According to r2SCAN meta-GGA, BaSrAlTaO6 [F-43m] has a volumetric mass density of 7.17 g/cm3, an E<sub>compound</sub> − E<sub>competing</sub> phases of 11 meV atom⁻¹ and a cohesive energy (E<sub>coh</sub>) of 6.57 eV/atom.
At the r2SCAN meta-GGA level, Mn<sub>2</sub>NiPtSb<sub>2</sub> [#122] shows a net magnetization of 1.37 μB/atom.
At the r2SCAN meta-GGA level, ZnGa2GeN4 [I-42m] shows an ion-clamped dielectric constant (r²SCAN) of 5.59.
According to r²SCAN+rVV10, Tb5BS4 [I4/m] has an E<sub>f</sub> of -2.03 eV/atom.